Compound; Case; Theory; Remark; Electronic energy change from the isolated reactants to the product complex [kJ/mol]
aqueous reaction of H2SO4 with Si(NH2)3–N(SiH3)2 (a molecular model of silicon nitride) to cleave the Si–N linkage; 3 additional explicit water molecules, 1 M preassociated etchant, associative pathway; ωB97M-V/SMD//B3LYP-D4; this method missed its lab check; -193.3
wet-etch step in which aqueous F⁻ together with NH4⁺ breaks the Ge-Si bond of Ge(SiH3)(OH)2-SiH3 (cluster model for SiGe); 3 additional explicit water molecules, 1 M preassociated etchant, associative pathway; ωB97M-V/SMD//B3LYP-D4; this method missed its lab check; -62.1
reaction in water of the OH⁻ anion with the silicon nitride model compound Si(NH2)F2-NH2 to break the Si–N bond; extra explicit waters: 3, etchant: 1 M, mechanism: associative; ωB97M-V/SMD//B3LYP-D4; this method missed its lab check; -156.8
the aqueous cleavage of the Si-Ge bond of Si(GeH3)(OH)2-GeH3 (a cluster model of SiGe) by water; 3 further explicit waters, in pure water, associative path; ωB97M-V/SMD//B3LYP-D4; this method missed its lab check; -125.1
Si(OSiH3)2(OH)-NHSiH3 + OH⁻ reaction in water (Si–N cleavage, silicon oxynitride cluster model); extra explicit waters: 3, etchant: 1 M, mechanism: associative; ωB97M-V/SMD//B3LYP-D4; this method missed its lab check; -112.3
aqueous cleavage of the Si-Si bond of SiF-Si across the dimer of a nine-atom cage cut from Si(100) and capped with H (a cluster model of silicon) by F⁻; extra explicit waters: 3, etchant: 1 M, mechanism: associative; ωB97M-V/SMD//B3LYP-D4; this method missed its lab check; -160.3
aqueous-phase peracetic acid oxidation of the Si-Ge bond in a SiH2(OH)-GeH3 cluster representing SiGe; 3 additional explicit water molecules, 1 M etchant, stepwise oxidation; ωB97M-V/SMD//B3LYP-D4; this method missed its lab check; -512.3
reaction Si(GeH3)(OH)2-GeH3 + HF + CH3COOH (aq, Si-Ge cleavage, SiGe cluster model); 3 additional explicit water molecules, 1 M preassociated etchant, associative pathway; ωB97M-V/SMD//B3LYP-D4; this method missed its lab check; -151.6
aqueous cleavage of the Si-N bond of SiCl(OH)2-NHSiH3 (a cluster model of nitride with leftover Cl) by H3PO4; extra explicit waters: 3, etchant: 1 M, mechanism: associative; ωB97M-V/SMD//B3LYP-D4; this method missed its lab check; -102.2
the aqueous cleavage of the Ge-Ge bond of Ge(GeH3)(OH)2-GeH3 (a cluster model of germanium) by HF with HCl; 3 further explicit waters, etchant at 1 mol/L, its parts already together, associative path; ωB97M-V/SMD//B3LYP-D4; this method missed its lab check; -77.0
the aqueous oxidation of the Si-Si bond of Si(OH)3-SiH3 (a cluster model of silicon) by H2O2; 3 further explicit waters, etchant at 1 mol/L, multistep oxidation; ωB97M-V/SMD//B3LYP-D4; this method missed its lab check; -596.2
reaction in water of the OH⁻ anion with the silicon nitride model compound Si(NHSiH3)3-NH2 to break the Si–N bond; extra explicit waters: 3, etchant: 1 M, mechanism: associative; ωB97M-V/SMD//B3LYP-D4; this method missed its lab check; -112.0
aqueous cleavage of the B-N bond of B(OH)2-NHB(NH2)2 (a cluster model of boron nitride) by water (helped by H3PO4); extra explicit waters: 3, etchant: 1 M, mechanism: associative; ωB97M-V/SMD//B3LYP-D4; this method missed its lab check; -94.1
aqueous Si(OSiH3)2(OCH3)-OSiH3 + HF + H3O⁺ reaction (Si–O cleavage, SiO2 cluster model); 3 additional explicit water molecules, 1 M preassociated etchant, associative pathway; ωB97M-V/SMD//B3LYP-D4; this method missed its lab check; -54.9
aqueous cleavage of the Si-As bond of SiH2(OH)-AsH2 (a cluster model of arsenic-doped silicon) by OH⁻; extra explicit waters: 3, etchant: 1 M, mechanism: associative; ωB97M-V/SMD//B3LYP-D4; this method missed its lab check; -133.3
aqueous cleavage of the B-O bond of B(OH)2-OSi(OH)3 (a cluster model of borosilicate glass) by water (helped by acetic acid); extra explicit waters: 3, etchant: 1 M, mechanism: associative; ωB97M-V/SMD//B3LYP-D4; this method missed its lab check; -63.3
Si–O bond cleavage in Si(OSiH3)2(OH)-OSiH3 (a cluster model of SiO2) by HF in aqueous solution; extra explicit waters: 3, etchant: 1 M, mechanism: associative; ωB97M-V/SMD//B3LYP-D4; this method missed its lab check; -45.0
Si(SiH3)(OH)2-SiH3 + OH⁻ + N(CH3)4⁺ (aqueous Si–Si cleavage, Si cluster model); 3 additional explicit water molecules, 1 M preassociated etchant, associative pathway; ωB97M-V/SMD//B3LYP-D4; this method missed its lab check; -189.9
aqueous cleavage of the In-O bond of In(OH)2(H2O)-OGa(OH)2(H2O) (a cluster model of an oxide of In, Ga, Zn or Sn, such as IGZO or ITO) by HF2⁻; 3 extra explicit H2O, [etchant] = 1 M, incoming ligand coordinates to the metal first; ωB97M-V/SMD//B3LYP-D4; "this method missed its lab check; includes the metal's uptake of water; the metal may hold too few waters; forms with a further bridge, which can be much lower, were left out"; -124.9
Si-Si bond-breaking attack of HF2⁻(aq) on the SiF3-SiH3 cluster model of silicon; extra explicit waters: 3, etchant: 1 M, mechanism: associative; ωB97M-V/SMD//B3LYP-D4; this method missed its lab check; -228.6
aqueous cleavage of the Si-O bond of Si(OH)2-O in the ring Si(OH)2O(SiH2O)3 (a cluster model of SiO2) by HF; extra explicit waters: 3, etchant: 1 M, mechanism: associative; ωB97M-V/SMD//B3LYP-D4; this method missed its lab check; -52.5
Si-Si bond-breaking attack of NH2O⁻(aq) on the Si(SiH3)(OH)2-SiH3 cluster model of silicon; extra explicit waters: 3, etchant: 1 M, mechanism: associative; ωB97M-V/SMD//B3LYP-D4; this method missed its lab check; -183.8
wet-etch step in which H3PO4 in water breaks the Ge-O bond of Ge(OH)2F-OSiH3 (cluster model of the oxide formed on SiGe); extra explicit waters: 3, etchant: 1 M, mechanism: associative; ωB97M-V/SMD//B3LYP-D4; this method missed its lab check; -52.2
aqueous cleavage of the Si-O bond of Si(OH)3-OB(OH)3⁻ (a cluster model of borosilicate glass) by water (helped by H3PO4); extra explicit waters: 3, etchant: 1 M, mechanism: associative; ωB97M-V/SMD//B3LYP-D4; this method missed its lab check; -86.1
the aqueous cleavage of the Ge-Ge bond of GeH2(OH)-GeH3 (a cluster model of germanium) by F⁻; 3 further explicit waters, etchant at 1 mol/L, associative path; ωB97M-V/SMD//B3LYP-D4; this method missed its lab check; -21.3
aqueous reaction of H3PO4 with Si(NH2)2(OH)–N(SiH3)2 (a molecular model of silicon nitride) to cleave the Si–N linkage; extra explicit waters: 3, etchant: 1 M, mechanism: associative; ωB97M-V/SMD//B3LYP-D4; this method missed its lab check; -94.9
In–As bond cleavage in In(OH)2(H2O)-AsH2 (a cluster model of InAs) by H2SO4 in aqueous solution; 3 more waters included explicitly, 1 mol dm⁻³ etchant with its components already associated, metal first takes up the new ligand; ωB97M-V/SMD//B3LYP-D4; "this method missed its lab check; includes the metal's uptake of water; the metal may hold too few waters"; -98.3
bond-breaking attack of HF with H3O⁺ on the Si–Si bond of the Si model cluster Si(SiH3)2(OH)-SiH3 in water; 3 additional explicit water molecules, 1 M preassociated etchant, associative pathway; ωB97M-V/SMD//B3LYP-D4; "this method missed its lab check; a structure keeps a stray imaginary mode"; -143.4
rupture of the B–O bond of B(OH)2-OSi(OH)3 (a molecular model of borosilicate glass) by the H2F3⁻ anion in water; extra explicit waters: 3, etchant: 1 M, mechanism: associative; ωB97M-V/SMD//B3LYP-D4; this method missed its lab check; -90.5
aqueous reaction of H3PO4 with Si(NH2)2F–NHSiH3 (a molecular model of silicon nitride) to cleave the Si–N linkage; extra explicit waters: 6, etchant: 1 M, mechanism: associative; ωB97M-V/SMD//B3LYP-D4; this method missed its lab check; -174.4
In–As bond cleavage in InCl2(H2O)-AsH2 (a cluster model of InAs) by HBr in aqueous solution; 3 more waters included explicitly, 1 mol dm⁻³ etchant with its components already associated, metal first takes up the new ligand; ωB97M-V/SMD//B3LYP-D4; "this method missed its lab check; includes the metal's uptake of water; the metal may hold too few waters"; -65.9
the aqueous cleavage of the Si-Si bond of Si(BH3⁻)(SiH3)(OH)-SiH3 (a cluster model of silicon with boron) by OH⁻; 3 further explicit waters, etchant at 1 mol/L, associative path; ωB97M-V/SMD//B3LYP-D4; "this method missed its lab check; continuum solvation is poor at so high a charge"; -125.5